Calculated properties

According to r2SCAN meta-GGA, K2NaH2F (Cm, No. 8) (+2.4% biaxial strain in the (001) plane) has a theoretical direct band gap of 3.836 eV.